| formula | space group | method | cell volume per atom [Å3/atom] |
|---|---|---|---|
| CaSrNF | R3m | MS0 | 17.9 |
| ZnAl2SiP4 | I-42m | MACE-MPA-0+D3(BJ) (machine-learned potential) | 19.7 |